compound  symmetry  case  theory  remark  E_form [eV]
Zr2Fe3Ge  P63/mmc  neutral Zr-on-Fe antisite, 36-atom cell, from the pure elements  r2SCAN+rVV10  doubtful: it includes the strain energy of another functional's geometry  1.48
Hf₂NbSiC₄  Pmc2₁  neutral point defect V_{Si}, 32-atom simulation cell, with respect to the elemental phases  LDA  doubtful: it includes the strain energy of another functional's geometry  4.15
Ir₇In  Fm3̄m  neutral point defect V_{In}, in the indium-rich limit, using a cell of 32 atoms  HSE06  doubtful: it includes the strain energy of another functional's geometry  2.06
HfZrGe₂As₂  P4mm  neutral point defect Zr_{Hf}, 24-atom simulation cell, with respect to the elemental phases  HSE06  doubtful: it includes the strain energy of another functional's geometry  -0.33
Ti2NbRu6Al3  C2/m  neutral Al vacancy (site 2 of 2), 24-atom cell, from the pure elements  r²SCAN  -  5.22
Ag5Cu4  I4mm  neutral Ag vacancy (site 4 of 5), 36-atom cell, Ag-rich  PET-OMat-S (machine-learned potential)  -  0.77
Hf₃NbV₈  Cm  neutral point defect Hᵢ, 36-atom simulation cell, with respect to the elemental phases  HSE06  doubtful: it includes the strain energy of another functional's geometry  -1.65
Ti5NbCN5  P3m1  neutral C vacancy, 48-atom cell, from the pure elements  PET-MAD-S 1.6 (machine-learned potential)  -  1.14
TlCuZrSe3  Cmcm  neutral Zr interstitial, 36-atom cell, from the pure elements  r²SCAN  -  1.12
Pd₅Ag₂Bi  C2/m  neutral point defect Ag_{Pd} (next to 4 Ag, 2 Bi and 6 Pd), 32-atom simulation cell, with respect to the elemental phases  LDA  doubtful: it includes the strain energy of another functional's geometry  0.21
K₃CrO₈  I4̄2m  neutral point defect Liᵢ, 24-atom simulation cell, with respect to the elemental phases  r²SCAN  doubtful  -0.92
Sc4BiSb2  I-42d  neutral H interstitial, 28-atom cell, from the pure elements  PET-OMat-S (machine-learned potential)  -  -0.24
tin dichloride  C2/m  neutral point defect V_{Sn} (5-fold site), in the chlorine-rich limit, using a cell of 27 atoms  rVV10  -  -1.52
Sr3CaAl8  P3m1  neutral N interstitial, 36-atom cell, from the pure elements  LDA  doubtful: it includes the strain energy of another functional's geometry  -1.42
Y2Ir3CoGa4  P-4m2  neutral Ir vacancy (4-fold site), 30-atom cell, from the pure elements  r²SCAN  -  1.37
Ba₄Ni  Fdd2  neutral point defect Oᵢ, in the nickel-rich limit, using a cell of 30 atoms  r²SCAN  -  -4.28
In2Al6P5As3  P3m1  neutral P vacancy (site 1 of 5), 48-atom cell, from the pure elements  PBEsol  doubtful  3.91
KNaPb₂Br₆  R3  neutral point defect V_{Pb} (site 2 of 2), 30-atom simulation cell, with respect to the elemental phases  LDA  doubtful: it includes the strain energy of another functional's geometry  3.84
HfTaS₂Te₂  P3m1  neutral point defect V_{Te} (next to 3 Ta), 24-atom simulation cell, with respect to the elemental phases  rMS-RPBEl  doubtful: it includes the strain energy of another functional's geometry  1.23
Ga₈P₅As₃  P3m1  neutral point defect P_{Ga} (site 3 of 8), 48-atom simulation cell, with respect to the elemental phases  BEEF-vdW  doubtful: it includes the strain energy of another functional's geometry  2.54
Ca4Ti4O11  Pm  neutral Li interstitial, 38-atom cell, from the pure elements  PBEsol  -  0.91
TiRhCuSn  F4̄3m  neutral point defect V_{Cu}, 32-atom simulation cell, with respect to the elemental phases  rev-vdW-DF2  doubtful: it includes the strain energy of another functional's geometry  -0.22
Au3Ag2In4  P3m1  neutral In-on-Au antisite (next to 4 Ag and 4 In), 36-atom cell, from the pure elements  LDA  doubtful: it includes the strain energy of another functional's geometry  0.16
Ca2SnS4  Ama2  neutral Sn-on-Ca antisite (8-fold site), 28-atom cell, from the pure elements  vdW-DF3-opt2  doubtful: it includes the strain energy of another functional's geometry  3.65
Hf3S2Se3Te  Cm  neutral Te-on-S antisite (site 2 of 2), 27-atom cell, from the pure elements  r2SCAN+D3(BJ)  -  1.43
MgZrRhZn  F4̄3m  neutral point defect V_{Zn}, 32-atom simulation cell, with respect to the elemental phases  PET-OMat-S (machine-learned potential)  -  0.91
SnSi₇C₈  C2  neutral point defect Cᵢ, 48-atom simulation cell, with respect to the elemental phases  r2SCAN+D3(BJ)  -  5.79
Sc4IrAl3  Pmmm  neutral Ir-on-Sc antisite (next to 4 Al, 4 Ir and 6 Sc), 32-atom cell, from the pure elements  HSE06  doubtful: it includes the strain energy of another functional's geometry  0.67
MgZn₃Si₂O₈  C2  neutral point defect V_{Zn} (site 2 of 2), 28-atom simulation cell, with respect to the elemental phases  r²SCAN  -  7.23
Mg₃IrZn₈  Cm  neutral point defect V_{Mg} (next to 1 Ir, 3 Mg and 12 Zn), 36-atom simulation cell, with respect to the elemental phases  PET-OMat-S (machine-learned potential)  -  0.98
Rb₂ThSnS₄  P2/m  neutral point defect V_{S} (next to 2 Sn and 1 Th), 32-atom simulation cell, with respect to the elemental phases  PBEsol  -  3.58
elemental selenium  P2₁2₁2₁  neutral point defect Seᵢ, 32-atom simulation cell, with respect to the elemental phases  rVV10  -  0.24